Simulation summary

Task: estimate the Hartree-Fock result for Cs4Pd2Te3Se (C2/m) (Cm order with 0% unlike pairs).
Answer: theoretical band gap 6.92 eV

Q: What does PBE0 give for Sb2S7 (P-1)?
A: The theoretical band gap is 2.69 eV.

Task: estimate the CAM-B3LYP result for La2S2Se (R-3m).
Answer: theoretical band gap 6.13 eV

Task: estimate the B3LYP result for Sr4Hf3O10 (I4/mmm) (pressure: 10 GPa).
Answer: theoretical band gap 5.69 eV

Q: What does vdW-DF give for Ti5Te4 (I4/m)?
A: The theoretical band gap is 0.00 eV.

Task: estimate the HSEsol result for Sb2AsS2 (C2/m) ((001) in-plane biaxial strain of +1.5%).
Answer: theoretical band gap 0.52 eV

Q: What does SOGGA11 give for BaLaNiSbO6 (Cm)?
A: The theoretical band gap is 0.70 eV.

Q: What does B1WC give for BeCu2SiSe4 (Fmm2)?
A: The theoretical band gap is 1.70 eV.

Task: estimate the PBEsol result for CaIrAu (Imma).
Answer: theoretical band gap 0.00 eV

Q: What does PBEsol give for β-Ge3N4 (P63/m) (+2.4% shear strain between [1-100] and [11-20])?
A: The theoretical band gap is 1.97 eV.

Q: What does DD-RSH-CAM give for B5P2AsSb2 (P1) (P1 site ordering, fraction of unlike pairs = 44%)?
A: The theoretical band gap is 1.47 eV.

Task: estimate the HSE06 result for PdPtTe4 (Pca21).
Answer: theoretical band gap 0.00 eV